| crystal | system | method | minimum bond distance r_min(Si–N) [Å] | longest Si–N bond [Å] | surface–adsorbate Si–P bond length [Å] |
|---|---|---|---|---|---|
| bare β-Si3N4(10-10) | surface Si atom (bonded to 3 N, and to P of the adsorbate; 0.2 Å above the adsorbate-free surface's top heavy atom) beside intact adsorbed PH3, coverage 0.76 per nm² | r2SCAN+rVV10 | 1.66 | 1.68 | 2.34 |